First-principles data

HZO [Pc], defect pair of substitutional Ti on the Hf site and substitutional N on the O site, polar orthorhombic phase, alternating Hf and Zr (001) planes, +1 charge state, 3-fold coordinated O site, C1 symmetry; PBEsol at r²SCAN's lattice; bond length r(N–O) in the defect centre: 1.481 Å